Compound & System & Functional & Remark & Result \\
\hline
orthorhombic Hf$_{0.5}$Zr$_{0.5}$O$_{2}$ capacitor with TiN(111) electrodes & Ti atom (bonded to 3 N at 2.04 to 2.13 Å, 1 O at 2.25 Å and 1 Si at 2.57 Å; bonded to the added Si; in the electrode's outer plane that the polarization points towards) at Si on Zr's site (2.1 Å into the orthorhombic Hf0.5Zr0.5O2 from the electrode's outer plane that the polarization points towards) in a stack & LAK ΔSCF on r2SCAN geometries & atoms' shifts narrowly missed their lab check; one small model of the interface; includes a wider rearrangement of the stack; atoms move off their sites; the stack's own moments are left out & Ti 2p3/2 BE (vs. E$_{F}$, calibrated to one measured line) 454.40 eV; Ti 2p XPS chemical shift from the mean line of the electrode interior in the defect-free stack -0.58 eV \\
clean TiN(100) & surface Ti atom (bonded to 5 N, and to F of the adsorbate; 0.1 Å below the adsorbate-free surface's top heavy atom) beside intact adsorbed CF3, adsorbed at a surface density of 0.86 × 10¹⁴ per cm² & RPBE ΔSCF on r2SCAN+rVV10 geometries & its lab check passed, but had no case like this; its calibration, in a metal, may not carry over & Ti 2p3/2 binding energy (referenced to the Fermi level, calibrated to one measured line) 454.97 eV \\
amorphous Al2O3 with 7.2 OH per nm² & Ti atom (in Cl3Ti; bonded to 3 Cl, and to O of the surface) of the adsorbed product of the step O-H* + TiCl4 → O-TiCl3* + HCl, coverage 0.90 per nm² & HSE06 ΔSCF on r2SCAN+rVV10 geometries & its lab check passed, but had no case like this; one small patch, and a learned potential made the glass; the surface is metastable, as it has a lower form; its calibration, in a metal, may not carry over; the product may have lower forms; less sure, as electrons probably drifted into a level that the hole pulls down; less sure for a transition metal in a compound & Ti 2p3/2 core ionization energy (relative to the vacuum level of the surface with no adsorbate, calibrated using one experimental peak) 462.98 eV \\
bare (101) surface of anatase TiO$_{2}$ & surface Ti atom (bonded to 5 O, and to S of the adsorbate; 0.8 Å below the adsorbate-free surface's top heavy atom) beside intact adsorbed BuSH, adsorbed at a surface density of 0.86 × 10¹⁴ per cm² & r2SCAN ΔSCF on r2SCAN+rVV10 geometries & its lab check passed, but had no case like this; its calibration, in a metal, may not carry over; less sure for a transition metal in a compound & Ti 2p3/2 core ionization energy (relative to the vacuum level of the surface with no adsorbate, calibrated using one experimental peak) 463.25 eV \\